DFT results

r²SCAN+rVV10 gives a substrate-free Hf0.5Zr0.5O2 film 6 cation layers thick, cut parallel to the (001) plane of the monoclinic P21/c crystal (Hf and Zr in alternate planes, 2×1 cell, bare, doped with 2 N for O and 1 O vacancy per 53 Å² cell, dopants in the second cation layer at the face with the lower vacuum level before doping) (remark: not checked against measurements) a mean bond-vector change far from the dopant atoms of 0.06 angstrom.